Simulation summary

Interstitial N in BN (space group F-43m) (charge 0, spin 1/2, about D2 symmetry, nucleus: N with 4 B at 1.53 to 1.58 Å, 2.24 Å from the atom with the most spin, mean of 4 alike) was studied in PBEsol on HSE06 geometries, where its isotropic ¹⁴N hfcc equals 10.4 MHz, its axial part b of the ¹⁴N hyperfine interaction (A∥ = a_iso + 2b) equals 2.30 MHz, its ¹⁴N quadrupole coupling constant e²qQ/h equals -0.57 MHz and its net spin within the atom's Voronoi cell equals 0.038 electrons. Within LAK on r2SCAN geometries, a Ga atom (bonded to 5 O at 1.90 to 2.06 Å) in a-In–Ga–Zn–O with cation ratio In:Ga:Zn = 2:2:1 (defect-free, quenched sample 3) (remark: such values missed their lab check; a learned potential made the glass) is found to have a ⁷¹Ga C_Q of -9.9 MHz. Within DFT-PBEsol, zinc- and tin-codoped wurtzite AlN, with 4.17% and 4.17% of cation sites occupied, respectively (stress-free, one quasi-random Al44Zn2Sn2N48 cell, single domain) (remark: the same calculation in r2SCAN+rVV10 missed its lab check) is found to have a d33 of 6.1 pm/V, a d31 of -2.6 pm/V, a d15 of -3.5 pm/V and a d33,f (clamped film, along c) of 4.50 pm/V. Within CCSD(T)//ωB97X-D3(BJ), the Ni(CO)2⁺ + PH3 + 2e⁻ channel in electron ionization of gas-phase Ni(CO)2(PH3) (remark: not checked against measurements; a large triples correction) is found to have a thermodynamic threshold (T = 0 K) of 9.08 eV.